First-principles data

the study of a molecule's splitting in DFT (r²SCAN, on a path from the gas that only a learned potential relaxed) run on Sc3Zn3O [No. 227], (111) surface (remark: on the ScZn side of (111)) finished: Ea(H2(g) dissociative adsorption, r2SCAN) = 0 eV